Simulation summary

r2SCAN meta-GGA predicts that the (10-11) surface of WCo3 (space group P-6m2) (ending in Co over W and, on the other side, ending in Co over Co and W) has a mean surface energy of 2.24 J/m² and a mean tensile surface stress averaged over directions of 2.6 N/m.